Simulation summary

r²SCAN+rVV10 gives P2 Sn2 Yb1 (space group R3̄m) a heat of formation of -0.64 eV atom⁻¹.